compound  space group  system  functional  theoretical direct band gap [eV]
Rb3As  Fm-3m  -  PBEsol0  1.931
GaIn4P2As3  Imm2  -  evGW@r2SCAN  0.885
AlGa2P2Sb  Cm  +2% biaxial strain in the (100) plane, other dimensions held  AM05  0.854
CdHg2Zn2Te5  Imm2  -  r2SCAN0  1.727